First-principles data

Formula & Symmetry & Case & Functional & Remark & Result \\
\hline
gas-phase ion-pair formation e⁻ + SiMe2(OiPr) → SiMe(OiPr)⁺ + CH3⁻ + e⁻ & - & - & CCSD(T)//ωB97X-D3(BJ) & not checked against measurements & thermodynamic threshold energy at 0 K 9.91 eV \\
reaction Ru(Me-amd)(CO)2* → Ru(Me-amd)(CO)* + CO* on Ru(10-11) & - & Me-amd: N,N'-dimethylacetamidinate & harmonic transition-state theory on r2SCAN+rVV10//rev-vdW-DF2 & the same calculation in rev-vdW-DF2 missed its lab check on barriers; close to its periodic image, so may depend on the cell's size & log10(k$_{rev}$/s⁻¹) at 300 °C, per site at unit coverages 7.3 \\
amorphous In-Ga-Zn-O (In:Ga:Zn = 2:1:1) & - & O atom (neighbours Zn at 1.98 Å (which has 5 O), In at 2.02 Å (5 O), In at 2.15 Å (6 O); 3.02 Å from the defect) at an O vacancy (charge 0; the missing O was bonded to 2 In and 1 Ga; nearest metals Ga at 1.6 Å, In at 1.9 Å, In at 2.6 Å, Zn at 2.7 Å and Zn at 2.9 Å) & r2SCAN with half a core hole & such values missed their lab check; a learned potential made the glass & O K-edge absorption onset shift relative to the same atom without the defect -0.53 eV; O K-edge NEXAFS centroid shift referenced to the same atom without the defect -0.14 eV \\
polar orthorhombic (Pca21) ZrO2 with Gd on 6.25% of the cation sites and compensating vacancies on 1.56% of the O sites & - & (001) film at -3% biaxial strain, one quasi-random Zr30Gd2O63 cell, uniform polarization reversal through the tetragonal structure & r2SCAN+rVV10 & - & mean anion displacement relative to the cations 0.542 angstrom; effective charge per anion over the polarisation reversal path -2.10 e \\
gas-phase dissociative ionization e⁻ + GeF4(NHMe2) → GeF4 + HNMe2⁺ + 2 e⁻ & - & - & PBE0-D3(BJ)//ωB97X-D3(BJ) & not checked against measurements & thermodynamic threshold energy at 0 K 9.00 eV \\
bare (111)-oriented rhodium surface & - & C atom (in CH3Ga; bonded to 3 H and Ga) of reacted GaMe3 (split into CH3Ga (on Rh) and 2 × CH3 (on Rh)), adsorbate coverage of 1.01 per nm² & RPBE ΔSCF on r2SCAN+rVV10 geometries & its lab check passed, but had no case like this; other products may be lower & C 1s XPS peak position on a Fermi-referenced binding-energy scale calibrated with one measured line 283.85 eV \\
unimolecular decomposition of MoO$_2$ClBr(g) to MoO$_2$Cl(g) and Br(g) & - & - & PBE0-D3(BJ)//ωB97X-D3(BJ) & not checked against measurements & energy required to break the bond at T = 0 K 3.61 eV \\
wurtzite AlN with Ga on 16.7% of the cation sites and Gd on 16.7% of the cation sites & - & stress-free, one quasi-random Al32Ga8Gd8N48 cell & hybrid DFT (HSE06) & not checked against measurements & cell parameter a 3.244 angstrom; lattice constant c 5.138 angstrom \\
(Mg, Si)-codoped w-GaN with Mg on 4.17% and Si on 4.17% of cation sites & - & stress-free, single Ga$_{44}$Mg$_2$Si$_2$N$_{48}$ special quasirandom structure, lowest-barrier path found without constraints for polarization reversal in 48 formula units & HSE06 on r2SCAN+rVV10 geometries & - & calculated E$_{gap}$ (at the transition state) 3.03 eV \\
bare (0001)-oriented cobalt surface & - & ordered monolayer of the phosphonic acid C8H19O3P (R-PO(OH)2 → RPO3* + H2, R = octyl), areal density 3.17 nm⁻², 1-molecule supercell & optB88-vdW on rev-vdW-DF2 geometries & not checked against measurements; uncertain by about 0.2 μB & change in the ferromagnetic slab's spin magnetic moment on monolayer formation 0.1 μB per molecule \\
dissociation of adsorbed CH$_3$C(CH$_2$)NC(CH$_3$)NC(CH$_2$)CH$_2$ into adsorbed CH$_2$C(CH$_2$)NC(CH$_3$)NC(CH$_2$)CH$_2$ and an adsorbed H atom on Ni-terminated δ-Ni$_2$Si(100) (axes b < a < c) & - & - & harmonic transition-state theory on RPBE//rev-vdW-DF2 & - & decadic logarithm of the forward rate coefficient in s⁻¹ at 200 °C 4.6; decadic logarithm of the forward rate coefficient in s⁻¹ at 300 °C 6.0; decadic logarithm of the forward rate coefficient in s⁻¹ at 400 °C 7.0; log10(k$_{rev}$/s⁻¹) at 300 °C, per site at unit coverages 8.6 \\
gas-phase electron-impact dissociative ionization e + HfCl(OH)$_3$ → Hf(OH)$_3$⁺ + Cl + 2e & - & - & PBE0-D3(BJ)//ωB97X-D3(BJ) & not checked against measurements & thermodynamic threshold energy at 0 K 11.72 eV \\
4H-silicon carbide & - & vacant C site (Va$_{C}$), 4H polytype, charge +1, spin 1/2, on the quasi-cubic site of C, about Cs symmetry, nucleus: Si with 4 C at 1.88 to 1.89 Å, 5.1 Å from the atom with the most spin & r2SCAN on HSE06 geometries & - & spin density integrated over the atom's Voronoi cell 0.005 electrons \\
melt-quenched amorphous InGaZnO$_4$ (quench rate 3 K/ps) & - & In atom (bonded to 6 O; 3.63 Å from the defect) at interstitial H (charge -1; as a hydroxyl; nearest metals Zn at 2.3 Å, Ga at 2.3 Å, In at 2.5 Å, Ga at 2.8 Å and In at 2.8 Å) & DFT (r2SCAN) & such values missed their lab check, which had only other elements; a learned potential made the glass; it may ionize in a larger cell; metals trap two of the electrons, and in HSE06 such forms are almost never as stable as charge +1 & ¹¹⁵In NMR quadrupolar coupling parameter C_Q -233 MHz; asymmetry parameter η of the electric field gradient tensor 0.24 \\
second transition state for In–As bond cleavage in InCl$_2$(H$_2$O)-AsH$_2$ (InAs cluster model) by HF in aqueous solution & - & 3 further explicit waters, etchant at 1 mol/L, a path on which the metal first binds the new group; at this point: H transfer & ωB97M-V/SMD//B3LYP-D4 & - & Wiberg bond order (WBO) of the indium–arsenic bond to the leaving group 0.78; IAO partial charge of the central In 1.16 e; IAO-derived partial atomic charge on the As being displaced 0.18 e \\
polar orthorhombic (Pca21) ZrO2 with La on 3.12% of the cation sites, Ga on 3.12% of the cation sites and compensating vacancies on 1.56% of the O sites & - & stress-free, one quasi-random Zr30LaGaO63 cell, uniform polarization reversal through the tetragonal structure & r2SCAN+rVV10 & - & mean anion displacement relative to the cations 0.520 angstrom; effective charge per anion over the polarisation reversal path -1.97 e \\
clean (10$\bar{1}$0) surface of AlN & - & reaction Ge (adatom) + Al (top layer) → Ge (top layer) + Al (adatom) (an adatom's exchange into the top layer), lateral cell area of 1.23 nm² & transition-state theory on RPBE//r2SCAN+rVV10 & not checked against measurements & log10 of k in 1/s for the activated step at a temperature of 1100 °C 4.6; log10 of k in 1/s for the activated step at a temperature of 1350 °C 5.8; log10 of k in 1/s for the activated step at a temperature of 1600 °C 6.8 \\
interstitially incorporated Si in amorphous W$_2$N & - & optimized from starting points in the largest free-volume pockets, avg. over sites & DFT (r2SCAN) & a learned potential made the glass & net atomic charge of Si at its resting site from Bader analysis 0.56 e; Bader atomic volume of Si in the relaxed resting position 12.0 Å³; μ(Si) at the equilibrium site 0.0 Bohr magnetons; first-neighbour distance of the Si atom at its local energy minimum 1.94 angstrom \\
gas-phase dissociative attachment (e + Ti(NH$_2$)$_4$ → NH$_2$ + Ti(NH$_2$)$_3$⁻) & - & - & B2GP-PLYP-D3(BJ)//ωB97X-D3(BJ) & not checked against measurements; a ground state's spin is unsure & thermodynamic threshold energy at 0 K 3.95 eV \\
HF on the mixed silicon/titanium-terminated Ti$_5$Si$_3$ (0001) surface & - & - & optB88-vdW//rev-vdW-DF2 & the same calculation in rev-vdW-DF2 missed its lab check; the program warned about an electronic state & E$_{ad}$ (negative = bound) -0.55 eV \\
gaseous SnMe(NH2)2 & - & name: diamido(methyl)tin & ωB97X-D3(BJ) & - & highest Hirshfeld spin population ρ$_{spin}$ on a single NH₂ ligand 0.15 \\
gaseous In(nacnac) & - & nacnac: N,N'-dimethyl-2,4-pentanediiminato & PBE0-D3(BJ) & - & In-N bond length (central atom to ligand) 2.258 angstrom; IAO charge on the central In 0.31 e; QTAIM charge on the central In 0.62 e \\
gaseous SnH3(NiPr2)⁻ & - & doublet, anion of: (diisopropylamido)trihydridotin & ωB97X-D3(BJ) & the ion is at best metastable & max. bond angle H-Sn-N 167 degrees \\
zinc-blende GaAs & F-43m & N on As's site, neutral, 1e20 defects/cm³ & PBEsol (partly with r2SCAN force constants) + T-matrix and Boltzmann transport & the same calculation in r2SCAN missed its lab check & κ$_{lat}$ at 300 K with the defects modeled as pure mass disorder 31.4 W m-1 K-1; lattice thermal conductivity at 300 K with defect scattering from force-constant changes only 29.1 W m-1 K-1 \\
PH3 adsorbed on bare hexagonal La2O3(0001) & - & coverage 0.83 per nm², intact & r2SCAN+rVV10 & - & substrate deformation energy E$_{def}$,sub 0.01 eV; adsorbate contribution to the deformation energy 0.01 eV; interaction energy of the deformed adsorbate and surface -0.41 eV; nonlocal dispersion component of E$_{ads}$ -0.14 eV; adsorption-induced change in zero-point energy 0.05 eV; highest harmonic wavenumber of the adsorbate 2427 1/cm \\
gaseous GeH(GeH3) & - & name: (germyl)hydridogermanium & CCSD(T)//ωB97X-D3(BJ) & not checked against measurements & IP_ad 8.27 eV; vertical first electron affinity 1.47 eV; adiabatic electron affinity (AEA) 1.60 eV; anion vertical detachment energy 1.67 eV \\
rupture of the Si–N linkage of Si(NH$_2$)$_2$F–NHSiH$_3$ (a molecular model of silicon nitride) on reaction with the F⁻ ion in water & - & 2 additional explicit water molecules, 1 M etchant, associative pathway, not the lowest path found & ωB97M-V/SMD//B3LYP-D4 & this method missed its lab check; ωB97M-V's Si-N barriers are far below those from measured etch rates & Gibbs free energy of activation ΔG‡ at 25 °C for the greatest climb from the reactants or any previously reached minimum 73.7 kJ/mol \\
bare Cu(111) versus methylated amorphous SiO2 (a model of SiOCH), with 2.8 Si-CH3 and 1.4 OH per nm² & - & initial uptake of RuO4 after the inhibitor HCOOH (100 Pa; a full layer wherever it stays), precursor at 10 Pa & transition-state theory on rev-vdW-DF2//r2SCAN+rVV10 (no better than guessing on published processes) & this method missed its lab check on sticking probabilities; first steps on ideal surfaces, not a film's selectivity; one patch of a glass that a learned potential made; the slab may have a lower form; this approach missed its lab check on selectivity; uptake on SiOCH may be too low & base-10 logarithm of the uptake rate on Cu(111) relative to SiOCH at 350 °C 6.5 \\
MgO & Fm-3m & Nb on Mg's site, in its lowest form at each charge & DFT (r2SCAN) & the supercell may bias an open shell's anisotropy; not checked against measurements & lowest (most negative or least positive) strain derivative of the formation energy among defect orientations, (001) biaxial tension, charge state +1, Fermi level at the valence band maximum -115 meV/%; upper bound over defect orientations of the formation energy change per unit tensile biaxial strain in the (001) plane, charge +1, Fermi level at VBM -76 meV/%; minimum ∂E$_{form}$/∂ε over orientations, uniaxial tension along [110] with lateral relaxation, charge state +1, Fermi level at E$_v$ -55 meV/%; formation energy change per unit tensile strain under [110] uniaxial stress, highest value over orientations, q = +1, E$_F$ at the valence band maximum -36 meV/% \\
first transition state in the aqueous cleavage of the Si-C bond of Si(OH)3-CH3 (a cluster model of a low-k organosilicate) by HF with H3O⁺ & - & 3 further explicit waters, etchant at 1 mol/L, its parts already together, associative path; at this point: Si-F forms and 3 H transfers & B3LYP-D4/C-PCM & - & distance between the central Si and the leaving C 1.855 angstrom; magnitude of the imaginary vibrational frequency 181 1/cm; silicon–fluorine separation along the forming bond 2.184 angstrom; forming bond–leaving group bond angle 85 degrees \\
reaction Co(cyclo[CCHCHCHCH])(Cp)* → Co(Cp)* + cyclo[CCHCHCHCH]* on Al/Co-terminated CoAl(110) & - & - & RPBE//rev-vdW-DF2 & this method puts whole depositions too far uphill; may include the slab's own magnetism & reaction energy with each species adsorbed separately 0.37 eV \\
Cu (111), bare & - & reaction Zr(NMe2)4 → C8H23N4Zr* + H* (by C-H scission; Zr(NMe2)4 = tetrakis(dimethylamido)zirconium) at a full inhibitor layer of butanethiol (bound by BuSH → C4H9S* + ½ H2; 6.1 per nm²), slab cell with a surface area of 1.48 nm² & rev-vdW-DF2//r2SCAN+rVV10 & not checked against measurements; a surface atom is drawn up, over an unknown barrier; from a constrained structure, not a true saddle & transition-state energy referenced to the reactants at infinite separation 2.88 eV; energy barrier with respect to the adsorbed state 3.31 eV; shift of the transition-state energy by the inhibitor, inhibited less uninhibited surface, each at its best site 3.56 eV \\